DFT results

SiMe3Cl adsorbed on bare anatase TiO2(001), coverage 0.78 per nm², intact by r²SCAN+rVV10 (remark: the real surface's reconstruction is left out; the surface is metastable, as it has a lower form; at best metastable, as a reacted form is lower in r2SCAN+rVV10) => surface distortion energy 0.13 eV, adsorbate deformation energy 0.11 eV, interaction energy between the deformed adsorbate and the deformed surface -0.99 eV, dispersion component of the adsorption energy from the nonlocal correlation functional -0.36 eV
O2 adsorbed on bare diamond(100), with symmetric dimers (2×1), coverage 0.99 per nm², intact by r²SCAN+rVV10 (remark: at best metastable, as a reacted form is lower in r2SCAN+rVV10) => surface distortion energy 0.22 eV, adsorbate deformation energy 1.81 eV, interaction energy between the deformed adsorbate and the deformed surface -4.68 eV, dispersion component of the adsorption energy from the nonlocal correlation functional -0.17 eV, zero-point vibrational energy difference upon adsorption 0.10 eV, largest harmonic wavenumber of the adsorbed species 1141 1/cm
Hf(NEtMe)4 adsorbed on Si0.5Ge0.5(100), with OH on each dimer's Si and H on its Ge, on alternate sides of the row, coverage 0.41 per nm², intact by r²SCAN+rVV10 (remark: one random arrangement of the alloy; at best metastable, as a reacted form is lower in r2SCAN+rVV10) => surface distortion energy 0.26 eV, adsorbate deformation energy 0.41 eV, interaction energy between the deformed adsorbate and the deformed surface -1.73 eV, dispersion component of the adsorption energy from the nonlocal correlation functional -0.72 eV
CF4 adsorbate on the clean (0001) surface of titanium, coverage 0.84 per nm², intact by r²SCAN+rVV10 (remark: the program warned about an electronic state; the slab's magnetism is unchecked; the slab's magnetism is probably much exaggerated) => surface distortion energy 0.00 eV, adsorbate deformation energy 0.00 eV, interaction energy between the deformed adsorbate and the deformed surface -0.16 eV, dispersion component of the adsorption energy from the nonlocal correlation functional -0.13 eV, zero-point vibrational energy difference upon adsorption 0.01 eV, largest harmonic wavenumber of the adsorbed species 1242 1/cm